Measurements on GeSb2Te4 (stable, layered, R-3m) find a density of 6.467 g/cm³ (calculated from lattice parameters).
Q: What does DFT-PBEsol give for GST124 (GeSb2Te4) (space group I-4m2)?
A: The mass density is 6.385 g/cm³, the average nearest-neighbor distance ⟨dNN⟩ is 2.968 Å, the unit cell dimension a is 6.018 Å, the c is 11.87 Å and the mean distance between the Te site and its first-shell neighbors is 3.004 Å.

Q: What does MACE-MPA-0 (machine-learned potential) give for rhombohedral lanthanum aluminate (under uniaxial strain of +2.25% in the [11-20] direction, other dimensions fixed)?
A: The lowest zone-center optical phonon frequency (negative if imaginary) is 33.98 cm⁻¹.